Simulation summary

monoclinic In$_2$ZrF$_6$ [C2/m, No. 12], under uniaxial strain of +2% in the [100] direction by r2SCAN => longest In–neighbour distance in the first coordination sphere 2.582 Å, average strain perpendicular to the loading direction -0.414 %
trigonal V2SSeTe2 [P3m1] by rVV10 => compression modulus 33 GPa
tetragonal PdNi$_2$Zn [P4/mmm, No. 123] by PBEsol => volume per atom 12.1 Å3/atom
monoclinic Ti$_4$RhAu$_7$ [C2/m, No. 12] by PET-OMat-S (machine-learned potential) => compression modulus 146 GPa
cubic CdO (cadmium monoxide) [Fm$\bar{3}$m, No. 225], -2.25% biaxial strain in (110), no Poisson relaxation by r2SCAN => lowest q = 0 optical phonon frequency ν$_{opt}$ (minus sign if imaginary) 285.7 cm^-1
anticotunnite dimagnesium germanide by revTPSS (remark: doubtful: it includes the strain energy of another functional's geometry) => E − E(Fm$\bar{3}$m) 27.48 meV atom⁻¹
triclinic Sn$_3$GeO$_4$ [P1, No. 1] by r2SCAN+rVV10 => formation enthalpy -1.38 eV/atom
trigonal In$_3$NAs$_2$ [P3m1, No. 156] by r2SCAN => lowest q = 0 optical phonon frequency ν$_{opt}$ (minus sign if imaginary) 36.78 cm^-1
orthorhombic PbCdS$_2$ [Amm2, No. 38] by SCAN+rVV10 => formation enthalpy -0.51 eV/atom
AlNb2C2 [Immm] by PBEsol => formation enthalpy -0.27 eV/atom
In2Ga2STe3 [P3m1], +3% biaxial strain in the (0001) plane, other dimensions held by LDA => energy relative to the unstrained structure 14.13 meV atom⁻¹, mean in-plane stress (negative in compression) 2.421 GPa
trigonal B$_3$N$_2$As [P3m1, No. 156], 6 GPa by r2SCAN => relative change in volume ΔV/V$_0$ -2.392 %
tetragonal Ti$_4$MoCu$_3$ [P4mm, No. 99] by HSE06 => volume per atom 14.7 Å3/atom
Ti3MoRu2 [P4/mmm] by PBEsol => DOS near E$_F$ (about ±0.2 eV) 0.686 states/eV per atom, Voigt–Reuss–Hill shear modulus 88.70 GPa, Young's modulus (Voigt–Reuss–Hill average) 234.2 GPa, elastic constant C$_{11}$ 363.6 GPa, elastic constant C$_{12}$ 157.6 GPa, elastic constant C$_{13}$ 135.9 GPa
cubic PtInSn [F$\bar{4}$3m, No. 216] by OFR2 (remark: doubtful) => DOS near E$_F$ (about ±0.4 eV) 0.349 states/eV per atom
tetragonal ZrMoN [P4/nmm, No. 129], under uniaxial strain of +1% in the [110] direction by PET-OMat-S (machine-learned potential) => energy relative to the unstrained structure 1.664 meV atom⁻¹, uniaxial stress (+ tensile, − compressive) 3.840 GPa